PbC2NH8I2Br [P1, no. 1]
functional: HSE06 with spin-orbit coupling
relative weight of the Rashba component in the HSE06 valence-band-edge spin texture: 66 %

AsBaBiF5PbTl [R3m, no. 160]
functional: HSE06 with spin-orbit coupling
relative weight of the Rashba component in the HSE06 valence-band-edge spin texture: 100 %

Pb3AsF3 [P3m1]
functional: HSE06 with spin-orbit coupling
relative weight of the Rashba component in the HSE06 valence-band-edge spin texture: 100 %

Bi2SF4 [R3m]
functional: HSE06 with spin-orbit coupling
relative weight of the Rashba component in the HSE06 valence-band-edge spin texture: 100 %

BiSbAsTe3SI [Pm]
functional: HSE06 with spin-orbit coupling
relative weight of the Rashba component in the HSE06 valence-band-edge spin texture: 99 %